Simulation summary

Ni₂CuAl (P4/mmm, No. 123), (100) facet, terminated by NiAl over NiCu; r²SCAN; workfunction: 4.59 eV
Ba3In2O6 (I4/mmm), La on Ba's site, site 2a at 0 0 0; r2SCAN with HSE06 band edges (remark: Its formation energy is below zero at every Fermi level, so either the crystal takes up this defect in bulk, or a competing phase that would limit it isn't listed); (+1/0) thermodynamic transition level above the valence band edge: 2.09 eV; (+1/0) thermodynamic transition level below the conduction band edge: 0.01 eV
SbAsSe₃ (P2₁/m, No. 11), (012) facet, terminated by half a layer of Se over As, from the bulk band edges; r2SCAN+rVV10; CBM depth below vacuum: 5.19 eV
strontium fluorapatite (Sr₅(PO₄)₃F), F diffusing interstitially, ion charge: -1, path: the easiest; r2SCAN on a learned potential's paths; activation energy for migration: 0.02 eV